First-principles data

Calculations on Sr2ZrSnO6 in P4/mmm with rigid-ion Morse (force field) yield an elastic constant C44 of 79.10 GPa, a Poisson's ratio (Hill average) of 0.259, a longitudinal speed of sound in a polycrystal of 7.181 km/s, a transverse speed of sound in a polycrystal of 4.097 km/s and an elastic Debye temperature of 563.4 K.
Calculations on TaNbN2 in P-6m2 with PET-OMat-S (machine-learned potential) yield an elastic constant C44 of 183.7 GPa, a Poisson's ratio (Hill average) of 0.276, a longitudinal speed of sound in a polycrystal of 7.057 km/s, a transverse speed of sound in a polycrystal of 3.925 km/s and an elastic Debye temperature of 588.1 K.
With LDA, we obtain for CdZn$_{5}$S$_{3}$O$_{3}$ in P3m1 (remark: doubtful) an elastic constant C44 of 21.44 GPa, a Poisson's ratio (Hill average) of 0.380, a longitudinal speed of sound in a polycrystal of 5.196 km/s, a transverse speed of sound in a polycrystal of 2.285 km/s and an elastic Debye temperature of 308.0 K.
With PBEsol, we obtain for Ni$_{2}$AuSn in Fm$\bar{3}$m an elastic constant C44 of 75.37 GPa.
With PET-OMat-S (machine-learned potential), we obtain for HfCoNiSi$_{2}$ in P4/nmm an elastic constant C44 of 97.73 GPa, a Poisson's ratio (Hill average) of 0.299, a longitudinal speed of sound in a polycrystal of 5.794 km/s, a transverse speed of sound in a polycrystal of 3.103 km/s and an elastic Debye temperature of 433.8 K.
With MACE-MPA-0 (machine-learned potential), we obtain for ZrTi$_{3}$VN$_{5}$ in I4mm an elastic constant C44 of 102.0 GPa.
With r2SCAN, we obtain for chalcopyrite CuAlSe2 in I-42d an elastic constant C44 of 43.33 GPa, a Poisson's ratio (Hill average) of 0.309, a longitudinal speed of sound in a polycrystal of 4.887 km/s, a transverse speed of sound in a polycrystal of 2.570 km/s and an elastic Debye temperature of 307.1 K.
Calculations on Zn$_{2}$PBr in P3m1 with PBE+D3(BJ) (remark: doubtful) yield an elastic constant C44 of 6.05 GPa, a Poisson's ratio (Hill average) of 0.409, a longitudinal speed of sound in a polycrystal of 3.276 km/s, a transverse speed of sound in a polycrystal of 1.284 km/s and an elastic Debye temperature of 151.4 K.
With MACE-MPA-0+D3(BJ) (machine-learned potential), we obtain for ZnHfO3 in R3c an elastic constant C44 of 78.12 GPa, a Poisson's ratio (Hill average) of 0.243, a longitudinal speed of sound in a polycrystal of 5.289 km/s, a transverse speed of sound in a polycrystal of 3.083 km/s and an elastic Debye temperature of 448.3 K.
Calculations on Ta3Nb2C5 in I4/mmm with MACE-MPA-0 (machine-learned potential) yield an elastic constant C44 of 168.5 GPa and a Poisson's ratio (Hill average) of 0.267.
With PBE, we obtain for TlGaTe$_{2}$ (thallium gallium telluride) in I4/mcm an elastic constant C44 of 11.87 GPa, a highest zone-centre vibration of the computed cell of 211.4 cm⁻¹, a Poisson's ratio (Hill average) of 0.268, a longitudinal speed of sound in a polycrystal of 2.326 km/s, a transverse speed of sound in a polycrystal of 1.309 km/s and an elastic Debye temperature of 136.1 K. Measurements on TlGaTe2 (I4/mcm) find a Debye temperature of 155 K (TlSe type).
With SevenNet-l3i5 (machine-learned potential), we obtain for NiZnGaBi in P3m1 an elastic constant C44 of 13.55 GPa, a Poisson's ratio (Hill average) of 0.395, a longitudinal speed of sound in a polycrystal of 2.978 km/s, a transverse speed of sound in a polycrystal of 1.239 km/s and an elastic Debye temperature of 154.7 K.
Calculations on Fe$_{3}$CoPtNi in P3m1 with PET-OMat-S (machine-learned potential) yield an elastic constant C44 of 46.02 GPa, a Poisson's ratio (Hill average) of 0.364, a longitudinal speed of sound in a polycrystal of 4.740 km/s, a transverse speed of sound in a polycrystal of 2.192 km/s and an elastic Debye temperature of 319.1 K.
Calculations on TiWMoNi in F-43m with PBE yield an elastic constant C44 of 93.98 GPa, a Poisson's ratio (Hill average) of 0.349, a longitudinal speed of sound in a polycrystal of 5.329 km/s, a transverse speed of sound in a polycrystal of 2.566 km/s and an elastic Debye temperature of 350.0 K.
With SevenNet-0 (machine-learned potential), we obtain for AgGaO$_{2}$ (silver gallium oxide) in P3m1 an elastic constant C44 of 10.85 GPa, a Poisson's ratio (Hill average) of 0.426, a longitudinal speed of sound in a polycrystal of 4.287 km/s, a transverse speed of sound in a polycrystal of 1.537 km/s and an elastic Debye temperature of 214.6 K.
With PBE, we obtain for LaSH in P4/nmm an elastic constant C44 of 44.11 GPa, a Poisson's ratio (Hill average) of 0.270, a longitudinal speed of sound in a polycrystal of 4.911 km/s, a transverse speed of sound in a polycrystal of 2.755 km/s and an elastic Debye temperature of 347.1 K.
Calculations on chalcopyrite ZnGeAs2 in I-42d with r2SCAN yield an elastic constant C44 of 57.00 GPa, a Poisson's ratio (Hill average) of 0.240, a longitudinal speed of sound in a polycrystal of 4.923 km/s, a transverse speed of sound in a polycrystal of 2.879 km/s and an elastic Debye temperature of 336.5 K. Measurements on it find a transverse speed of sound of 2.73 km/s and a Debye temperature of 263 K (from elastic constants).
With PET-OMat-S (machine-learned potential), we obtain for ordered In$_{0.8}$Al$_{0.2}$P$_{0.6}$As$_{0.4}$ in R3m an elastic constant C44 of 26.63 GPa, a Poisson's ratio (Hill average) of 0.274, a Vickers hardness (empirical estimate) of 4.569 GPa, a longitudinal speed of sound in a polycrystal of 4.610 km/s, a transverse speed of sound in a polycrystal of 2.571 km/s and an elastic Debye temperature of 286.1 K.
With rVV10, we obtain for NbWSe3Te in P3m1 an elastic constant C44 of 10.01 GPa.
Calculations on ferroelectric lithium tantalate in R3c with PET-MAD-S 1.6 (machine-learned potential) yield an elastic constant C44 of 91.50 GPa, a Poisson's ratio (Hill average) of 0.216, a longitudinal speed of sound in a polycrystal of 5.729 km/s, a transverse speed of sound in a polycrystal of 3.449 km/s and an elastic Debye temperature of 519.1 K. Experiment gives LiTaO3 (R3c) a C44 of 96.8 GPa (single crystal, 298 K, constant field), a Poisson's ratio of 0.207 (trigonal, 298 K, Hill average of measured adiabatic single-crystal elastic constants), a longitudinal speed of sound of 6.19 km/s (acoustic velocity for backward Brillouin scattering), a transverse speed of sound of 3.514 km/s (trigonal, 298 K, Hill average of measured adiabatic single-crystal elastic constants) and a Debye temperature of 452 K (diffraction, tantalum-rich crystal, X-ray Debye-Waller factor).
Calculations on ordered Mg$_{0.5}$Hg$_{0.5}$O in C2 with MACE-MPA-0 (machine-learned potential) yield an elastic constant C44 of 33.67 GPa.
Calculations on Cd2STe in P3m1 with PET-OMat-S+D3(BJ) (machine-learned potential) yield an elastic constant C44 of 9.31 GPa, a Poisson's ratio (Hill average) of 0.383, a longitudinal speed of sound in a polycrystal of 3.422 km/s, a transverse speed of sound in a polycrystal of 1.489 km/s and an elastic Debye temperature of 161.6 K.
Calculations on ordered ZnSn$_{0.5}$Ge$_{0.5}$O$_{3}$ in R3 with SevenNet-l3i5 (machine-learned potential) yield an elastic constant C44 of 15.81 GPa and a Poisson's ratio (Hill average) of 0.386.
With PBE, we obtain for Ag$_{2}$AlF$_{5}$ in P4/mmm (remark: doubtful: the cell is unstable against strain in DFT) an elastic constant C44 of 2.72 GPa and a Poisson's ratio (Hill average) of 0.382.
With MACE-MPA-0 (machine-learned potential), we obtain for Cd$_{2}$Zn$_{4}$Se$_{3}$Te$_{3}$ in P3m1 an elastic constant C44 of 15.12 GPa and a Poisson's ratio (Hill average) of 0.322.
Calculations on KBiO3 in R-3 with PBE yield an elastic constant C44 of 16.34 GPa, a highest zone-centre vibration of the computed cell of 531.1 cm⁻¹, a Poisson's ratio (Hill average) of 0.306, a longitudinal speed of sound in a polycrystal of 3.879 km/s, a transverse speed of sound in a polycrystal of 2.049 km/s and an elastic Debye temperature of 260.4 K.
With PBE, we obtain for LiAgO in I4/mmm an elastic constant C44 of 15.75 GPa, a Poisson's ratio (Hill average) of 0.337, a longitudinal speed of sound in a polycrystal of 4.253 km/s, a transverse speed of sound in a polycrystal of 2.110 km/s and an elastic Debye temperature of 294.8 K.
With MACE-MPA-0+D3(BJ) (machine-learned potential), we obtain for ordered In$_{0.5}$Ga$_{0.5}$S$_{0.5}$Se$_{0.5}$ in P6$_{3}$mc an elastic constant C44 of 10.38 GPa and a Poisson's ratio (Hill average) of 0.259.
With PET-OMAD-S (machine-learned potential), we obtain for In8SbP3As4 in R3m an elastic constant C44 of 22.79 GPa, a highest zone-centre vibration of the computed cell of 297.6 cm⁻¹, an energy of mixing from In2PAs and In2SbAs in the R3m structure of 9.607 meV/atom, a Poisson's ratio (Hill average) of 0.296, a Vickers hardness (empirical estimate) of 3.945 GPa and a longitudinal speed of sound in a polycrystal of 4.112 km/s.
Calculations on Hf3As2S3 in P-62m with r2SCAN (remark: doubtful: the cell is unstable against strain in DFT) yield an elastic constant C44 of 2.69 GPa and a Poisson's ratio (Hill average) of 0.389.
Calculations on ordered AlP$_{0.25}$As$_{0.5}$Sb$_{0.25}$ in P$\bar{4}$2m with GFN1-xTB (tight binding) yield an elastic constant C44 of 35.77 GPa, a highest zone-centre vibration of the computed cell of 391.5 cm⁻¹, a Poisson's ratio (Hill average) of 0.339, a Vickers hardness (empirical estimate) of 3.831 GPa, a longitudinal speed of sound in a polycrystal of 5.227 km/s and a transverse speed of sound in a polycrystal of 2.581 km/s.
With PET-OMAD-S (machine-learned potential), we obtain for Rb$_{2}$AgBiBr$_{6}$ in P4/mmm an elastic constant C44 of 1.23 GPa and a highest zone-centre vibration of the computed cell of 148.7 cm⁻¹.